transition-state theory on RPBE-D3(0) on r2SCAN+rVV10 geometries gives one Br atom on free-standing graphene with a divacancy whose 4 rim atoms are replaced by N and O in turn (remark: not checked against measurements; bonds of the sheet break open; the atom probably desorbs more easily than it passes; rough, by a factor of ten or more; no tunnelling) a base-10 logarithm of the through-sheet barrier-crossing rate in s⁻¹ (from the landing position, 25 °C) of -39.0 and a base-10 logarithm of the through-sheet barrier-crossing rate in s⁻¹ (from the landing position, 400 °C) of -11.0.